DFT results

Q: What does r²SCAN give for La₂Co₂GaSi (space group P4mm)?
A: The theoretical density is 6.58 g cm⁻³, the energy relative to the most stable decomposition products is 36 meV per atom, the cohesive energy per atom is 4.65 eV/atom and the electronic DOS g(EF) is 0.65 per eV per atom.